DFT results

We ran r2SCAN on Rh3MnNb2 (Cmmm) and found that its colour CIELAB (L*) is 82, its colour CIELAB (a*) is 0.00, its colour CIELAB (b*) is 0.00 and its colour CIELAB (C*) is 0.00.
When RhNiLa3 (C2/m) is calculated with r2SCAN, the colour CIELAB (L*) is 78, the colour CIELAB (a*) is 0.00, the colour CIELAB (b*) is 5 and the colour CIELAB (C*) is 5.
We ran r2SCAN on GaNiMo (Imma) and found that its colour CIELAB (L*) is 81, its colour CIELAB (a*) is 1, its colour CIELAB (b*) is 2 and its colour CIELAB (C*) is 2.
We ran r2SCAN on ordered Ta0.8Nb0.2Ir (P4/mmm) and found that its colour CIELAB (L*) is 76, its colour CIELAB (a*) is -3, its colour CIELAB (b*) is -6 and its colour CIELAB (C*) is 7.
We ran r2SCAN on Zr6C4P (Cmcm) and found that its colour CIELAB (L*) is 72, its colour CIELAB (a*) is -1, its colour CIELAB (b*) is 0.00 and its colour CIELAB (C*) is 1.
We ran r2SCAN on ZnAuCaBa (Amm2) and found that its colour CIELAB (L*) is 80, its colour CIELAB (a*) is -3, its colour CIELAB (b*) is 9 and its colour CIELAB (C*) is 10.
We ran r2SCAN+rVV10 on Co2Pr2I (P63/mmc) and found that its colour CIELAB (L*) is 74, its colour CIELAB (a*) is 1, its colour CIELAB (b*) is 1 and its colour CIELAB (C*) is 1.
When MgZrNiRh (F-43m) is calculated with r2SCAN, the colour CIELAB (L*) is 72, the colour CIELAB (a*) is 1, the colour CIELAB (b*) is -1 and the colour CIELAB (C*) is 1.
When Zr6Co2Ir (Immm) is calculated with r2SCAN, the colour CIELAB (L*) is 81, the colour CIELAB (a*) is -1, the colour CIELAB (b*) is 2 and the colour CIELAB (C*) is 2.
We ran r2SCAN on Pt2SrSbAs (P4/nmm) and found that its colour CIELAB (L*) is 76, its colour CIELAB (a*) is -1, its colour CIELAB (b*) is 17 and its colour CIELAB (C*) is 17.
When Zn5La6Sb (Cmmm) is calculated with r2SCAN, the colour CIELAB (L*) is 82, the colour CIELAB (a*) is -3, the colour CIELAB (b*) is 10 and the colour CIELAB (C*) is 11.
When V4BC2 (Cmcm) is calculated with r2SCAN, the colour CIELAB (L*) is 78, the colour CIELAB (a*) is 0.00, the colour CIELAB (b*) is 6 and the colour CIELAB (C*) is 6.
When Ga3ZnLa (I4mm) is calculated with r2SCAN, the colour CIELAB (L*) is 82, the colour CIELAB (a*) is 2, the colour CIELAB (b*) is 0.00 and the colour CIELAB (C*) is 2.
We ran r2SCAN on Ni3Y2Ge (R-3m) and found that its colour CIELAB (L*) is 75, its colour CIELAB (a*) is 5, its colour CIELAB (b*) is 2 and its colour CIELAB (C*) is 6.
When 2H-NiAgO2 (P63/mmc) is calculated with r2SCAN+U, the colour CIELAB (L*) is 52, the colour CIELAB (a*) is 8, the colour CIELAB (b*) is 8 and the colour CIELAB (C*) is 11.
We ran r2SCAN on Co3ZrHf2 (Cmmm) and found that its colour CIELAB (L*) is 72, its colour CIELAB (a*) is 2, its colour CIELAB (b*) is -6 and its colour CIELAB (C*) is 6.